Q: What does r²SCAN give for YPd4AuAl2 [I4/mmm]?
A: The Pd quadrupolar asymmetry parameter ηQ is 0.17.